First-principles data

crystal & system & theory & remark & result \\
\hline
amorphous InGaZnO_x (In/Ga/Zn molar ratio 3/2/1) & O atom (bonded to 2 In and 1 Ga; 3.94 Å from the defect) at an O vacancy holding two H (charge 0; as two H on metals; the missing O was bonded to 3 In and 1 Ga; nearest metals In at 2.1 Å, Ga at 2.2 Å, In at 2.4 Å, In at 2.4 Å and Ga at 3.7 Å) & r2SCAN meta-GGA & not checked against measurements; a learned potential made the glass; with the core hole its sign may differ & initial-state oxygen 1s core-electron binding energy minus its mean value in the film without defects -0.14 eV; initial-state ΔBE(O 1s) vs. the same atom without the defect -0.04 eV \\
the gas-phase dissociative ionization e⁻ + YH(NMe2)2 → YH(NMe2)⁺ + NMe2 + 2 e⁻ & - & CCSD(T)//ωB97X-D3(BJ) & not checked against measurements & 0 K thermochemical threshold energy 9.39 eV \\